DFT results

Formula & System & Functional & Remark & ¹¹⁵In C_Q [MHz] & ηQ \\
\hline
amorphous InGaZnO4 & In atom (with a share of the trapped electrons; neighbours O at 2.19, 2.23, 2.35 and 2.36 Å; nearest metal Zn at 2.69 Å; 3.23 Å from the defect) at interstitial H (charge -1; as a hydroxyl; nearest metals Ga at 2.5 Å, In at 2.6 Å, Zn at 2.8 Å, Zn at 2.9 Å and In at 3.1 Å) & HSE06 on r2SCAN geometries & such values missed their lab check, which had only other elements; a learned potential made the glass; it may ionize in a larger cell; metals trap two of the electrons, and in HSE06 such forms are almost never as stable as charge +1; the sign means little, as η is near 1 & -255 & 0.96 \\